Calculated properties

When a SrTiO3-based perovskite alloy with 6 Ca on the Sr sublattice and 6 Zr on the Ti sublattice per 8 formula units (SG P1, 1 SQS cell, unstressed, pc axes a ≤ b ≤ c) is calculated with PBEsol on r²SCAN+rVV10 geometries (remark: not checked against measurements), the mean Zr Born charge Z* parallel to a is 5.96 e, the average Born dynamical charge of Zr along b is 6.03 e, the average dynamical effective charge of zirconium in the c direction is 5.87 e, the mean Ti Born charge Z* parallel to a is 5.95 e, the average Born dynamical charge of Ti along b is 5.98 e and the average dynamical effective charge of titanium in the c direction is 5.41 e.